At the r²SCAN+rVV10 level, AgLa₅Te₈ in I4̄ shows an electron density-of-states effective mass of 0.65 m_e, an effective density of states at the conduction band edge at 300 K of 1.3e+19 cm⁻³, a gap to the next-higher conduction band of 0.15 eV, a hole effective mass of 1.3 m_e, a valence band DOS mass of 4.6 m_e and a valence-band effective DOS at 300 K of 2.5e+20 cm⁻³.
At the r2SCAN level, BiSrBaSbO₆ in R3 shows a nearest-neighbour Sb–O distance of 2.00 Å, a nearest-neighbour Bi–O distance of 2.30 Å, a nearest-neighbour Sr–O distance of 2.56 Å and a nearest-neighbour Ba–O distance of 2.67 Å.
According to r²SCAN+rVV10, BePH₃ in C2 has a mean atomic volume of 12.9 Å³/atom.
According to r2SCAN, Pd₆S in P3̄1c has a ΔEf of -0.15 eV atom⁻¹.
According to r²SCAN+U+rVV10, VIn₄Cl₆ in P4/mnc has a magnetic moment of 0.00 Bohr magnetons per atom.
At the r2SCAN level, Zn₆PtIr in Pmm2 shows an imaginary part of the dielectric constant due to interband transitions at 3 eV of 12 and an imaginary part of the dielectric constant due to interband transitions at 5 eV of 8.4.
At the r2SCAN level, AgPd₄Sr₂Ge₃ in P4̄m2 shows a reflectance at 450 nm of 40 %, a reflectance at 550 nm of 60 %, a reflectance at 633 nm of 64 % and a reflectance at 650 nm of 65 %.
At the r²SCAN+rVV10 level, UHgI₄ in C2/c shows an absolute value of the spin moment μS at the U site (SOC included) of 1.95 μB.
According to r2SCAN, Al₃Ru₂Fe in P4/mmm has a 3d-projected local density of states at the Fermi level per eV per iron atom of 0.46, a 4d-projected local density of states at the Fermi level per eV per ruthenium atom of 0.43 and a 3p-projected local density of states at the Fermi level per eV per aluminum atom of 0.14.
At the r2SCAN level, CaSbAsO₆ in P3̄1c shows an energy above the ground-state hull of 15 meV/atom, an E_coh of 4.71 eV atom⁻¹, a volumetric mass density of 4.94 g/cm^3 and a formation energy with SOC of -1.983 eV atom⁻¹.
At the r2SCAN level, AlMn₅ in Cmmm shows an aluminum electric field gradient (Vzz) of 0.36 ×10²¹ V/m², an EFG asymmetry (Al) of 0.76, an absolute value of eQV_zz/h at the aluminum nucleus of 1.27 MHz and a highest NQR transition frequency for Al of 0.351 MHz.
At the r2SCAN level, In₅LaBa₄ in P4/mmm shows an average Bader volume of Ba of 31.2 Å^3, an average Bader volume of La of 27.2 Å^3 and an average Bader volume of In of 44.1 Å^3.
At the r²SCAN+rVV10 level, LiAuI3 in P-1 shows a mean atomic volume of 33.4 Å³/atom.
At the r2SCAN level, Sn₃Nb₁₂Ta in Pmmm shows an imaginary part of the dielectric constant due to interband transitions at 0.5 eV of 117, an imaginary part of the dielectric constant due to interband transitions at 0.75 eV of 76, an imaginary part of the dielectric constant due to interband transitions at 1 eV of 55, an imaginary part of the dielectric constant due to interband transitions at 1.25 eV of 44, an imaginary part of the dielectric constant due to interband transitions at 1.5 eV of 36 and an imaginary part of the dielectric constant due to interband transitions at 2 eV of 26.
At the r2SCAN level, Pd₅Ba₂As₃ in Ibam shows a barium electric field gradient (Vzz) of -3.90 ×10²¹ V/m², an EFG asymmetry (Ba) of 0.24, an absolute value of eQV_zz/h at the barium nucleus of 22.3 MHz and a highest NQR transition frequency for Ba of 11.2 MHz.
According to r²SCAN+rVV10, La₄GePSe₂ in P2/m has a germanium electric field gradient (Vzz) of 0.86 ×10²¹ V/m², an EFG asymmetry (Ge) of 0.28, an absolute value of eQV_zz/h at the germanium nucleus of 4.06 MHz, a highest NQR transition frequency for Ge of 0.672 MHz, a phosphorus electric field gradient (Vzz) of 0.64 ×10²¹ V/m² and an EFG asymmetry (P) of 0.61.
At the r2SCAN level, Cu₁₀MgCa in Pmmm shows an average Bader volume of Ca of 13.1 Å^3, an average Bader volume of Mg of 6.7 Å^3 and an average Bader volume of Cu of 15.0 Å^3.
At the r2SCAN level, Ru₆Ti₅Sc in Immm shows an imaginary part of the dielectric constant due to interband transitions at 0.5 eV of 13, an imaginary part of the dielectric constant due to interband transitions at 0.75 eV of 15, an imaginary part of the dielectric constant due to interband transitions at 1 eV of 8.1, an imaginary part of the dielectric constant due to interband transitions at 1.25 eV of 12, an imaginary part of the dielectric constant due to interband transitions at 1.5 eV of 20 and an imaginary part of the dielectric constant due to interband transitions at 2 eV of 38.
At the r2SCAN level, RhRuLaB₂ in F222 shows a Re εr at 633 nm wavelength of 13 and an Im(ε) at 633 nm of 17.
According to r²SCAN+rVV10, GaSr₃P₃ in Pnma has a gallium electric field gradient (Vzz) of -3.81 ×10²¹ V/m², an EFG asymmetry (Ga) of 0.54, an absolute value of eQV_zz/h at the gallium nucleus of 15.8 MHz and a highest NQR transition frequency for Ga of 8.25 MHz.
At the r2SCAN level, ZrSc₅As₆ in C2/m shows a ħω_p of 3.50 eV, a Fermi velocity vF (rms) of 7.09 ×10⁵ m/s, a figure of merit ρ0λ of 28.8 ×10⁻¹⁶ Ω m², a minimum plasma frequency of 3.42 eV, a maximum plasma frequency of 3.62 eV and a ρ0λ along the best axis of 27.0 ×10⁻¹⁶ Ω m².
According to r2SCAN, RhNiMgSb in F4̄3m has a shear modulus G of 34.1 GPa, a Young's modulus (Y) of 94.9 GPa, a Poisson coefficient of 0.39, a volumetric mass density of 8.47 g/cm^3, a modulus of hydrostatic compression of 144 GPa and a universal anisotropy index A^U of 6.0.
At the r²SCAN+U level, WAmBa₂O₆ in C2/m shows an absolute value of the spin moment μS at the Am site (SOC included) of 5.11 μB and an absolute value of the spin moment μS at the W site (SOC included) of 0.43 μB.
According to r2SCAN, AgYCa₂ in P4mm has a 3d-projected local density of states at the Fermi level per eV per calcium atom of 0.35, a 4d-projected local density of states at the Fermi level per eV per yttrium atom of 0.98 and a 4d-projected local density of states at the Fermi level per eV per silver atom of 0.047.